- rhombohedral LiVSe₂ (R3m): DFT-LDA (remark: doubtful: it includes the strain energy of another functional's geometry) formation energy -0.99 eV per atom
- monoclinic LaYMo₂N₆ (Pm): PET-OMAD-S (machine-learned potential) formation energy -0.92 eV per atom
- tetragonal CrMnAl (I4mm): MS1 (remark: doubtful: it includes the strain energy of another functional's geometry) formation energy -0.10 eV per atom
- orthorhombic Pd₄AuSnAs₂ (Immm): r2SCAN meta-GGA (remark: doubtful: it relaxed to a cell whose proportions differ from the given one's by over 8%) formation energy -0.28 eV per atom
- Ga2AlAsTe3 (Cm): rSCAN (remark: doubtful: it includes the strain energy of another functional's geometry) formation energy -0.46 eV per atom
- quaternary Heusler MnRhCoSn (F4̄3m): PET-OMat-S (machine-learned potential) formation energy -0.25 eV per atom
- rhombohedral InTeS₂ (R3̄m): r2SCAN meta-GGA formation energy -0.40 eV per atom
- tetragonal Ti₂NbSb (P4/mmm): r2SCAN meta-GGA formation energy -0.40 eV per atom
- InGa3Te2Se2 (Cm), sheet, 1 layer: r2SCAN+D3(BJ) formation energy -0.43 eV per atom
- Pb3Sn2Se5 (Immm): PET-MAD-S 1.6 (machine-learned potential) formation energy -0.58 eV per atom
- orthorhombic ordered Sc₂PSe₀.₂₅S₀.₇₅ (Fmm2): r2SCAN meta-GGA formation energy -1.96 eV per atom
- triclinic ordered Mg₀.₂₅Cd₀.₃₇₅Hg₀.₃₇₅Se₀.₂₅Te₀.₇₅ (P1): r2SCAN meta-GGA formation energy -0.56 eV per atom